DFT results

* RuRh (space group P4/mmm): SCAN (remark: doubtful) mixing energy relative to Rh and Ru in the Fm-3m structure 1.562 meV per atom
* RuRh3 (space group No. 221): MACE-MPA-0 (machine-learned potential) mixing energy relative to Rh and Ru in the Fm-3m structure 13.81 meV per atom